First-principles data

At the AM05 level, TiZrN2O [Fmm2] shows a calculated band gap of 0.91 eV.

At the PET-MAD-S 1.6 (machine-learned potential) level, NiHfGe [Pnma] shows a cell volume per atom of 15.1 Å^3/atom.

At the DFT (PBEsol) level, AlW3Ta4 [Pmmm] shows an incompressibility of 235 GPa.

According to DFT (r2SCAN), Zr3Mg [P6_3/mmc] has an a of 6.363 Å, a cell length c of 5.143 Å, a mass density of 5.488 g/cm³ and a nearest-neighbor distance averaged over all atoms of 3.137 Å.

At the DFT (PBEsol) level, Cd2Mg2S3Te [R3m] shows an elastic stiffness c33 of 84.85 GPa, an elastic stiffness c44 of 13.40 GPa, a Hill-averaged Poisson ratio of 0.358, a vL (polycrystal) of 4.285 km/s, a transverse acoustic velocity vT in polycrystalline form of 2.016 km/s and a Debye temperature (elastic) of 228.8 K.

At the HISS+SOC level, ordered In0.5Ga0.25Al0.25Sb0.5P0.5 [P1] (remark: doubtful: it includes the strain energy of another functional's geometry) shows a ΔH_mix relative to In2GaAlP4 (I-4) and In2GaAlSb4 (I-4) of 34.38 meV atom⁻¹.

At the DFT (r2SCAN) level, AuMoV2 [P4/mmm] (same cell size and shape as Ti2MoAu) shows a density of electronic states g(E) within roughly 0.2 eV on either side of the Fermi level of 1.179 states/eV per atom, an average Fermi velocity of 2.502 10⁵ m/s, a free-carrier plasma energy averaged over all directions of 4.127 eV, a ħω_p,ab of 4.119 eV, a Drude plasma energy ħω_p along the c axis of 4.143 eV and a direction-averaged ρλ of 8.947 10⁻¹⁶ Ω m².

According to DFT (r2SCAN), Hf2CCd [R3m] (same cell size and shape as Hf2CSn) has a calculated band gap of 0.00 eV.

According to hybrid DFT (HSE06), barium pyroarsenate [Imma] (remark: without LO-TO splitting) has a highest Γ-point phonon frequency of 835 cm^-1.

According to DFT (PBEsol), Cd2Mg5Se7 [R3m] has an incompressibility of 49 GPa.

At the hybrid DFT (HSE06) level, In2Ga4AsP3BiSb [C2] shows a cell volume per atom of 25.6 Å^3/atom.

At the DFT (LDA) level, FeNiP [P-62m] shows a density of electronic states g(E) within roughly 0.2 eV on either side of the Fermi level of 0.714 states/eV per atom, a DOS spin polarization near EF of -66.43 % and a maximum spin magnetic moment on a single atom of 1.296 μB.

According to DFT (r2SCAN), Cu2SrF6 [P-31m] has a cell volume per atom of 14.0 Å^3/atom.

At the OFR2 level, ordered Cd0.4Zn0.6O [R3m] shows a cell volume per atom of 13.5 Å^3/atom.

At the B1WC level, InLiRb2F6 [Fm-3m] shows a calculated band gap of 7.51 eV.

At the WC level, Ru2MoSi [P4/mmm] shows a density of electronic states g(E) within roughly 0.2 eV on either side of the Fermi level of 0.604 states/eV per atom and an average Fermi velocity of 5.138 10⁵ m/s.

At the DFT (r2SCAN) level, YHfB4 [Pmmm] shows a resistivity ρ at 300 K of 10.6 μΩ·cm.

At the SevenNet-l3i5 (machine-learned potential) level, Zn2Sn2AsBi3 [C2] shows an incompressibility of 38 GPa.

According to SCAN+rVV10, Ga2AsSb [I-42d] has a ΔHf of -0.23 eV atom⁻¹.

At the PET-OMat-S (machine-learned potential) level, AlCu2Pt [Pmm2] shows a G_VRH of 57.55 GPa, a Hill-averaged Young's modulus of 153.8 GPa, a Hill-averaged Poisson ratio of 0.336, a vL (polycrystal) of 4.639 km/s, a transverse acoustic velocity vT in polycrystalline form of 2.306 km/s and a Debye temperature (elastic) of 324.4 K.

At the MACE-MPA-0 (machine-learned potential) level, InNi2PdSb [P3m1] (pressure: 7.5 GPa) shows a lowest optical-branch frequency at the BZ center (negative for an imaginary mode) of 80.35 cm^-1.

According to DFT (r2SCAN), Zn2CdS3 [R3m] has a ΔHf of -0.89 eV atom⁻¹.

At the DFT (r2SCAN) level, TaTiNbAu [P4mm] (on the lattice of HfTiNbAu) (remark: without LO-TO splitting) shows a highest Γ-point phonon frequency of 237 cm^-1.

At the RPA@r2SCAN level, lithium indium oxide [I-42d] shows a ΔHf of -1.88 eV atom⁻¹.